Computed values

Crystal & System & Functional & Remark & E_B(Hf 4f7/2) (adsorbate-free surface E_vac = 0, calibrated to one experimental line) [eV] \\
\hline
HfO₂(1̄11) (monoclinic, hydroxylated, 2.3 terminal OH nm⁻² + 2.3 bridging OH nm⁻²) & surface Hf atom (bonded to 6 O, and to N of the adsorbate; 1.8 Å below the adsorbate-free surface's top heavy atom; one of 2 alike) beside reacted Sn(NMe2)4 (turned into C8H25N4Sn (with H from the slab, on Hf and O)), surface coverage 0.76 nm⁻² & r2SCAN ΔSCF on r2SCAN+rVV10 geometries & its lab check passed, but had no case like this; its calibration, in a metal, may not carry over; other products may be lower; less sure for a transition metal in a compound & 21.47 \\